PBEsol+DMFT run on Co2IrNi2 (C2/m, no. 12) finished: calculated bandgap energy = 0.00 eV
evGW0@PBEsol run on Pb3ZnS2Te2 (P3m1) finished: calculated bandgap energy = 1.44 eV
HSE06+D3 run on O4Ru (C2/c, no. 15), under an applied pressure of 3 GPa finished: calculated bandgap energy = 3.64 eV
DFT (LDA) run on Ca2Ge3MgPt4 (P-4m2, no. 115) finished: calculated bandgap energy = 0.00 eV
DFT-HSE06 run on AlGaPSb (Pmc21, no. 26) finished: calculated bandgap energy = 0.92 eV
TPSS run on C3Ge5 (P-4m2, no. 115) finished: calculated bandgap energy = 0.00 eV
DFT-HSE06 run on CrSSe (P3m1, no. 156) finished: calculated bandgap energy = 0.00 eV
DFT-PBEsol run on W5Mo (C2/m), +3.6% biaxial strain in the (100) plane, other dimensions held finished: calculated bandgap energy = 0.00 eV
DFT (LDA) run on RuV7 (I4/mmm, no. 139) finished: calculated bandgap energy = 0.00 eV
DFT-HSE06 run on ordered Ag4Al1.5Ga1.5 (Pm, no. 6), Pm chemical order, 42% hetero-pairs finished: calculated bandgap energy = 0.00 eV
HSE06+D3(BJ) run on C2HgN2Se2 (P21/c, no. 14) finished: calculated bandgap energy = 3.15 eV
DFT-r2SCAN run on C5H5Cl3Ti (P21/m, no. 11), under an applied pressure of 1.5 GPa finished: calculated bandgap energy = 2.75 eV